matlockite-type BaFCl (P4/nmm), (100) surface plane, 8.7 Å film by r2SCAN => average nearest-neighbor distance ⟨dNN⟩ 2.751 angstrom, slab thickness between the outermost nuclei 6.655 angstrom, smallest interatomic separation 2.527 angstrom
monoclinic InGaO3 (C2/m), (100) surface plane, 6.5 Å film by PBE => average nearest-neighbor distance ⟨dNN⟩ 1.935 angstrom, slab thickness between the outermost nuclei 4.339 angstrom, smallest interatomic separation 1.871 angstrom
MgAgAs-type TiPtGe, (110) surface plane, 8.5 Å film by PBE => average nearest-neighbor distance ⟨dNN⟩ 2.530 angstrom, slab thickness between the outermost nuclei 6.608 angstrom, smallest interatomic separation 2.485 angstrom
KInS2 (I-42d), (110) surface plane, 10.1 Å film by PBEsol => average nearest-neighbor distance ⟨dNN⟩ 2.581 angstrom, slab thickness between the outermost nuclei 8.704 angstrom, smallest interatomic separation 2.314 angstrom
rocksalt barium monoselenide, (001) surface plane, 9.9 Å film by PBEsol => average nearest-neighbor distance ⟨dNN⟩ 3.237 angstrom, slab thickness between the outermost nuclei 6.511 angstrom, smallest interatomic separation 3.218 angstrom
SnPtS4 (Imma), (110) surface plane, 10.2 Å film by PBEsol => average nearest-neighbor distance ⟨dNN⟩ 2.369 angstrom, slab thickness between the outermost nuclei 8.538 angstrom, smallest interatomic separation 2.284 angstrom
InGaAlSb3 (P3m1), (11-20) surface plane, 4.4 Å film by PBEsol => average nearest-neighbor distance ⟨dNN⟩ 2.652 angstrom, slab thickness between the outermost nuclei 3.084 angstrom, smallest interatomic separation 2.607 angstrom
thortveitite-type cadmium diarsenate, (110) surface plane, 16.7 Å film by PBE => average nearest-neighbor distance ⟨dNN⟩ 1.817 angstrom, slab thickness between the outermost nuclei 15.69 angstrom, smallest interatomic separation 1.705 angstrom
orthorhombic strontium zirconium trioxide (Pnma), (100) surface plane, 11.8 Å film by PBE => average nearest-neighbor distance ⟨dNN⟩ 2.127 angstrom, slab thickness between the outermost nuclei 10.70 angstrom, smallest interatomic separation 1.934 angstrom
FeB-type YNi, (001) surface plane, 13.5 Å film by PBEsol => average nearest-neighbor distance ⟨dNN⟩ 2.607 angstrom, slab thickness between the outermost nuclei 12.21 angstrom, smallest interatomic separation 2.416 angstrom
Hf3S4Se2 (Cm), 2D sheet, 2 layers by PBE+D3(BJ) => average nearest-neighbor distance ⟨dNN⟩ 2.566 angstrom, height difference Δz between the highest and lowest atoms 9.009 angstrom, average layer-to-layer distance 5.921 angstrom
CuZnSe2 (R3m), (11-20) surface plane, 4.0 Å film by PBE => average nearest-neighbor distance ⟨dNN⟩ 2.336 angstrom, slab thickness between the outermost nuclei 2.619 angstrom, smallest interatomic separation 2.305 angstrom